Calculations on AgCu2SbTe4 (I-42m) (at 6 GPa) with optB86b-vdW yield a near-Fermi-level density of states (DOS, window half-width ≈ 0.2 eV) of 0.161 states/eV per atom.